Calculated properties

| Crystal | Case | Method | Remark | Vertical level above valence band of GaN (charge +3 to +2) [eV] | Relaxation energy after the vertical transition (charge +3 to +2) [eV] | Vertical level above valence band of GaN (charge +2 to +3) [eV] | Relaxation energy after the vertical transition (charge +2 to +3) [eV] | Mass-weighted displacement ΔQ between the charge states (+3/+2) [amu^½ Å] |
|---|---|---|---|---|---|---|---|---|
| vacant N site near the boundary between Al2SiO5 and GaN(0001) | 4.1 Å into GaN from interface 1, Ga-face GaN (0001) / Al2SiO5, 4-fold Ga coordination | HSE06 | one site in one model; a metastable level; this method missed its lab check | 1.43 | 0.98 | -0.45 | 0.90 | 4.0 |